Computed values

CoCp(CO)2 adsorbed on α-cristobalite SiO2(101) with 4.9 Si-CH3 per nm², undissociated, 0.61 molecules/nm²
functional: r²SCAN+rVV10
remark: not checked against measurements
adsorption energy, defined as E(adsorbate/surface) − E(surface) − E(free adsorbate): -0.49 eV

H-passivated Si(110) surface with one H per top-layer Si, ordered monolayer of the alkyne C10H18 (Si-H* + R-C≡CH → Si-CH=CHR*, R = octyl), molecules packed at 3.19 per nm², 2 to a cell
functional: rev-vdW-DF2
remark: this kind of calculation missed its lab check
monolayer height, measured from the uncoated surface's highest atom to the molecules' highest atom with H omitted: 8.4 angstrom

AlAs (aluminum arsenide), C_As-V_As, charge +2, Cs symmetry, local vibrational mode: the 2nd highest of 8
functional: PBEsol at r²SCAN's lattice
remark: the structure may be metastable in r2SCAN
harmonic frequency calculated in the 64-atom host supercell with one k-point: 623 cm^-1

fivefold site on the (011̄2) surface of GaF₃, reaction Ga(OiPr)3* → Ga vacancy + Ga(OiPr)3(g) at a top Ga atom (originally bonded to 5 F), periodic surface cell, 2.01 nm² in area
functional: ωB97M-V//r²SCAN+rVV10
remark: not checked against measurements; a state is an ion pair, not a neutral adsorbed molecule; a state may be metastable
E_des(etch product): 4.89 eV

AlN (aluminum nitride), Pd_Al, charge +1, spin 1, about C3v symmetry, nucleus: Al with 4 N at 1.87 to 1.91 Å, 3.02 Å from the atom with the most spin, mean of 3 alike
functional: r²SCAN on HSE06 geometries
remark: the isotropic part lacks core polarization
²⁷Al isotropic hyperfine coupling constant: -5.02 MHz
²⁷Al anisotropic hyperfine constant b (A∥ = a + 2b): 0.33 MHz

o-hafnium oxide (Pca2₁), Al_Hf-V_O, charge 0, spin 1/2, on the O site with 4 Hf at a mean 2.18 Å, about C1 symmetry, nucleus: Hf with 6 O at 2.03 to 2.21 Å, with the most spin
functional: HSE06
remark: the electron may be partly the host's own
N↑ − N↓ in the atom's Voronoi cell: 0.286 electrons
N_s↑ − N_s↓ in the atom's PAW sphere: 0.005 electrons
p-projected spin magnetization within the atom's PAW sphere: 0.007 electrons
atomic d spin population ρ_d (PAW sphere): 0.145 electrons

3-atom molybdenum cluster supported on β-Si₃N₄(101̄0) bearing 4.5 NH₂ and 4.5 NH per square nanometre
functional: r²SCAN+rVV10
remark: this method missed its lab check; reactions weren't searched for, so a lower one may exist
energy of the surface-bond-breaking configuration relative to the lowest-energy intact configuration: -1.46 eV

isolated W adatom on Cu(100) whose top layer contains Ga at a fraction of 1/4
functional: r²SCAN+rVV10
remark: this method missed its lab check on metal adatoms; the adatom is metastable, as it's lower once it enters or rearranges the surface; functionals disagree on its spin; the added element's arrangement is assumed
E_ads (vs. isolated atom, negative = bound): -3.460 eV

GaN (gallium nitride), Fe_Ga-Nᵢ, charge +2, spin 2, about C1 symmetry, nucleus: Ga with 4 N at 1.93 to 1.96 Å, 3.2 Å from the atom with the most spin, mean of 2 alike
functional: HSE06
remark: may be spin-contaminated; the isotropic part lacks core polarization
isotropic hf interaction constant a of ⁶⁹Ga: 8.09 MHz
⁶⁹Ga anisotropic hyperfine parameter b (A∥ = a + 2b): 1.42 MHz

HfC (Fm-3m), cleavage on the (110) plane, cut between atomic planes 1.64 Å apart, with Hf and C outermost on both sides
functional: r2SCAN
energy per unit area to pull the two half-crystals rigidly apart by 1.4 Å: 5.585 J m⁻²
energy per unit area to pull the two half-crystals rigidly apart by 1.9 Å: 6.837 J m⁻²
energy per unit area to pull the two half-crystals rigidly apart by 2.6 Å: 7.750 J m⁻²
energy per unit area to pull the two half-crystals rigidly apart by 3.6 Å: 8.230 J m⁻²
decohesion energy for complete rigid separation: 8.416 J m⁻²

wz-AlN:Mg,Hf with 16.7% Mg and 16.7% Hf as percentages of all cation sites, (0001) film, biaxial strain ε = -1%, one Al₃₂Mg₈Hf₈N₄₈ quasirandom cell, lowest-lying unconstrained +P to −P path found, 48 f.u.
functional: r²SCAN+rVV10
remark: not checked against measurements
polarization reversal barrier: 71.1 meV per formula unit

3C-silicon carbide, Ir_Si, 3C polytype, charge 0, spin 1/2, about Cs symmetry, nucleus: C with 4 Si at 1.88 to 1.89 Å, 4.77 Å from the atom with the most spin, mean of 2 alike, the highest in isotropic coupling's size of 4 such
functional: PBEsol on HSE06 geometries
remark: probably depends on the cell's size
isotropic ¹³C hyperfine coupling constant: 13.8 MHz
axial component b of the carbon-13 hyperfine tensor (A∥ = a + 2b): 0.56 MHz
N↑ − N↓ in the atom's Voronoi cell: 0.008 electrons

reaction Ir(EtCp)(CO)2* → Ir(EtCp)(CO)* + CO* on Ir(111) precovered with 5.6 NH per nm², slab area 1.61 × 10⁻¹⁴ cm² per cell
functional: r²SCAN+rVV10//rev-vdW-DF2
remark: the same calculation in rev-vdW-DF2 missed its lab check on clean surfaces' barriers; the layer has a lower arrangement that the search missed; the barrier may be too high, as the path starts above the reactants' lowest state; the layer rearranges into a higher form than its reference, and a lower one may exist; the search may have missed a lower arrangement of the layer; it binds differently on the clean surface
transition-state destabilization relative to the clean surface, both energies referenced to the gas (positive = less stable): 1.93 eV

hydroxylated anatase TiO₂(001) slab with 4.7 terminally bound OH per nm² of surface, I atom (in H2ISi; bonded to Si; accepting 2 H bonds from O) of reacted SiH2I2 (split into H2ISi (on O) and I (on Ti)), surface concentration Γ = 0.78 nm⁻²
functional: HSE06 ΔSCF on r²SCAN+rVV10 geometries
remark: not checked against measurements; the real surface's full reconstruction is left out; other products may be lower
I 3d5/2 BE shift (reference: I attached to Si in SiH₂I₂ vapor): -1.22 eV

crystalline Si₃Ge (P-4m2) with 3.8×10²⁰ cm⁻³ of Te impurities at 1.04% Si-site occupancy, ordered alloy, periodic neutral dopants, site beside 2 Si and 2 Ge, undoped r2SCAN lattice, site symmetry mm2, no SOC
functional: r2SCAN
remark: not checked against measurements; another form is close in energy, and other methods may prefer it; the sampled k-points may miss some valleys
E_F − E_C (undoped host with the same number of electrons in jellium): 0.399 eV

cleavage by aqueous HF of the Si–O bond in the PSG cluster model SiF₃-OPO(OH)₂, microsolvated by 3 extra waters, 1 mol/L etchant, associative route
functional: PBE0-D3(BJ)/SMD//B3LYP-D4
remark: this method missed its lab check
Gibbs free energy change from the separated reactants to the product complex at 25 °C: -43.6 kJ mol⁻¹